Computed values

Formula  Space group  Theory  Result
BiIr4Sn3Sr2  P-4m2  DFT (r2SCAN)  5d-projected electron count per Ir site in the occupied bands 8.3; mean energy of the filled iridium 5d states measured from the Fermi level -2.53 eV; 5s-projected electron count per Sn site in the occupied bands 1.5; mean energy of the filled tin 5s states measured from the Fermi level -8.04 eV; 5p-projected electron count per Sn site in the occupied bands 2.8; mean energy of the filled tin 5p states measured from the Fermi level -3.50 eV
H8MnN4S4Sb2  C2/c  hybrid DFT (HSE06)  calculated Eg^dir 1.99 eV; calculated Eg^SOC 1.96 eV